First-principles data

formula & symmetry & system & functional & remark & result \\
\hline
HfVO$_4$ & P$\bar{4}$2$_1$m & - & r2SCAN meta-GGA & - & electronic DOS in a window of about ±0.4 eV centered on the Fermi energy 0.358 states/eV per atom; spin polarization near the Fermi level 100 %; largest atomic spin magnetic moment 1.099 Bohr magnetons \\
MnCu3 & Cmmm & -1.5% uniaxial strain along [010] & DFT (PBEsol) & not the ground state & unit-cell edge length a 5.201 angstrom; lattice parameter b 7.044 angstrom; unit-cell edge length c 2.600 angstrom; theoretical density 8.562 g cm⁻³; mean nearest-neighbor separation 2.546 angstrom; minimum distance from Cu to its nearest neighbors 2.546 angstrom \\